compound & space group & functional & result \\
\hline
Fe6As4O15 & P-1 & DFT (r2SCAN) & heat of formation -1.47 eV atom⁻¹ \\
AuGe2 & Pbca & r2SCAN, at 300 K with vibrations & mean atomic volume at T = 300 K (r²SCAN, lattice vibrations included) 19.86 Å^3/atom \\